First-principles data

Within PBE+D3, monoclinic ordered HgAl$_{0.5}$In$_{1.5}$Se$_4$ (space group No. 5) (remark: doubtful: it includes the strain energy of another functional's geometry) is found to have a mixing enthalpy with respect to I$\bar{4}$ HgIn$_2$Se$_4$ and I$\bar{4}$ HgAl$_2$Se$_4$ of 3.395 meV per atom.